DFT results

Q: What does PBEsol give for Ti3Mo5 (space group C2)?
A: The electrical resistivity at 300 K is 19.1 μΩ cm.

Q: What does PBEsol+DMFT give for Nb3 Ru1 (space group Fm-3m)?
A: The calculated bandgap energy is 0.00 eV.

Task: estimate the r²SCAN result for Bi2 Ca2 S1 Sr2 (space group I4/mmm) (uniaxial [001] strain of -3%).
Answer: calculated bandgap energy 0.91 eV

Task: estimate the r2SCAN+D3(BJ) result for SeO3 (space group P21/c) (remark: without LO-TO splitting).
Answer: top zone-centre optical mode 1066 cm-1

Q: What does HSE06 give for Ag1 S1 Sb1 (space group Pmn2_1) (constrained to the CuSbS lattice)?
A: The D(E) averaged from about 0.2 eV below to about 0.2 eV above EF is 0.245 states/eV per atom.

Task: estimate the PBEsol result for F1 La2 O4 Tl1 (space group C2/m) (remark: without LO-TO splitting).
Answer: top zone-centre optical mode 473 cm-1

Q: What does SevenNet-0 (machine-learned potential) give for Nb1 V1 W1 (space group P-3m1) (+1.8% shear, axes [0001] and [1-100])?
A: The E_strained − E_unstrained is 0.701 meV atom⁻¹ and the shear stress τ is 0.781 GPa.

Q: What does rVV10 give for Br1 C3 N1 (space group P2_1/m) (2 GPa)?
A: The softest optical mode frequency at q = 0 (negative if unstable) is 52.91 cm-1.